Simulation summary

Calculations on ZrHfMgSrO₆ in No. 25 (at 4 GPa) with DFT (PBEsol) yield a lattice parameter a of 5.726 Å, a unit-cell parameter b of 5.729 Å, a unit cell dimension c of 4.151 Å, a crystallographic density Dx of 5.825 g cm⁻³, a mean NN distance of 2.070 Å and a d_min(Mg–first shell) of 2.076 Å. Calculations on Ge₇Si in No. 156 (+3% biaxial strain in the (0001) plane, other dimensions held) with Tersoff (force field) yield a lowest zone-center optical phonon frequency (negative if imaginary) of 71.21 cm-1. With DFT (PBE), we obtain for AgLi₄Cl₅ in No. 71 a hole effective mass (harmonic mean over directions) of 1.540 m_e. With CHGNet 0.3.0 (machine-learned potential), we obtain for SiGe in No. 187 (+1.6% biaxial strain in the (10-10) plane) a lowest zone-center optical phonon frequency (negative if imaginary) of 30.85 cm-1.